According to scalar-relativistic CCSD(T), the Li–In pair (neutral atoms, isolated) (lowest-lying state found, classical elastic scattering, repulsive part of the interaction, vs. relative kinetic energy) (remark: not checked against measurements) has a transport cross-section σ_tr at E = 100 eV of 2.17 Å², a transport cross-section σ_tr at E = 300 eV of 1.12 Å², a transport cross-section σ_tr at E = 1000 eV of 0.472 Å² and a transport cross-section σ_tr at E = 3000 eV of 0.189 Å². According to RPBE//r²SCAN+rVV10, the etch step *Hf + *OH + HF(g) + HF(g) → *Hf-F + HF(g) + H2O(g) (HF turning OH into H2O, with a second HF as the proton's relay) on hydroxylated (-111) surface of monoclinic HfO2, with 2.3 terminal OH, 2.3 bridging OH and 2.3 H2O per nm² (1.31 nm² surface cell) (remark: not checked against measurements; a barrierless path may exist; a higher saddle may lie on the way; a lower path may exist; the product is barely a minimum; the saddle covers only a later part of the step; the saddle covers only part of the step) has an energy barrier of the back reaction from the adsorbed products of 0.07 eV.